Computed values

Calculations on orthorhombic Bi1 Ir1 Te1 in Pmn2$_{1}$, orthorhombic with MACE-MPA-0 (machine-learned potential) yield a bulk modulus K of 108 GPa.
With PBEsol+D3, we obtain for tetragonal Au1 H6 Li1 Rb2 in I4/mmm, tetragonal (+0.5% uniaxial deformation along [100]) (remark: doubtful) a hole effective mass (harmonic mean over directions) of 0.825 m0.
With DFT-PBEsol, we obtain for Ba3Mo2O9 in R-3m an electron effective mass of 0.96 m0.
Calculations on monoclinic Ge2 Se3 Sn4 Te3 in P2/m, monoclinic with PET-MAD-S 1.6 (machine-learned potential) yield a heat of formation of -0.23 eV atom⁻¹.
Calculations on rhombohedral Ra1 S1 Sr1 Te1 in R3m, rhombohedral with DFT-HSE06 yield a calculated bandgap energy of 2.50 eV.
With PET-MAD-S 1.6 (machine-learned potential), we obtain for NbVS5 in P4/nmm a second-order elastic constant C$_{44}$ of 10.43 GPa, a ν (Hill average) of 0.271, a v$_{L}$ (polycrystal) of 4.159 km/s, a transverse sound velocity v$_{t}$ of the polycrystalline aggregate of 2.330 km/s and a Debye temperature from elastic constants of 262.1 K.
Calculations on Rh6NiPt in Cmmm with DFT-r2SCAN yield an a-axis lattice constant of 5.363 Å, a lattice constant b of 7.580 Å, a c lattice constant of 5.367 Å, a density of 13.26 g/cc and an average nearest-neighbour interatomic distance of 2.651 Å.
Calculations on AgAlGeO4 in C2 with DFT-r2SCAN yield a heat of formation of -1.98 eV atom⁻¹.
With BEEF-vdW, we obtain for rhombohedral Ag12 Cu1 Nb8 Ni3 in R$\bar{3}$m, rhombohedral (remark: doubtful) a heat of formation of 0.50 eV atom⁻¹.
With MACE-MPA-0 (machine-learned potential), we obtain for orthorhombic Ir1 P1 Te1 in Pmn2$_{1}$, orthorhombic (remark: without LO-TO splitting) a highest optical phonon frequency at Γ of 320 cm^-1.
Calculations on KNa4Cl5 in Immm with DFT-r2SCAN yield a mean atomic volume of 24.0 Å³/atom.
Calculations on monoclinic Eu1 I3 O9 in P2$_{1}$/c, monoclinic with DFT-r2SCAN yield a mean atomic volume of 15.2 Å³/atom.